Formula; Space group; Theory; Result; experiment
PtTe2; P-3m1; vdW-DF-cx; "volumetric mass density 10.18 g cm⁻³; formation energy ΔEcp relative to the most competing phases -75 meV/atom; density of states at the Fermi level 0.46 per eV per atom"; density = 10.16 g/cm³ (moncheite)
TmRu2; P63/mmc; DFT (r2SCAN); "superconducting gap variation over the Fermi surface (r2SCAN) 62 %; coherence length ξ of the defect-free superconductor calculated with the r2SCAN functional 28 nm; clean-limit London penetration depth (r2SCAN) 67 nm; r2SCAN product λ⟨ω²⟩ of EPC constant and mean square phonon frequency 220 meV²; logarithmic moment ω_log of the Eliashberg spectral function at the r2SCAN level 13.3 meV"; -
Ag2GeTe2Se; Imm2; DFT (r2SCAN); formation energy from the elements -0.11 eV per atom; -
In2TeS4; C2/m; DFT (r2SCAN); ion-clamped dielectric constant (r²SCAN) 7.92; -